Computed values

formula	space group	system	theory	result
zinc-blende ZnS	F-43m	interstitial Ni	HSE06	r_min(Ni–S), charge state q = +2 2.30 angstrom; r_min(Ni–S), charge state q = +1 2.34 angstrom
Ge₄S₃Se	No. 2	Ni replacing Ge (Ni_Ge), an ordered alloy, on the 2i site with 3 S neighbours at a mean 2.44 Å	r²SCAN+rVV10	r_min(Ni–S), charge state q = 0 2.23 angstrom; distance of the Ni atom from the lattice site, charge 0 0.49 angstrom; r_min(Ni–S), charge state q = -1 2.17 angstrom; distance of the Ni atom from the lattice site, charge -1 0.95 angstrom; r_min(Ni–S), charge state q = -2 2.13 angstrom; distance of the Ni atom from the lattice site, charge -2 1.32 angstrom